DFT results

Formula & Symmetry & Theory & Average volume per atom [Å³ per atom] \\
\hline
ZrRhCuIn & F-43m & r2SCAN meta-GGA & 16.8 \\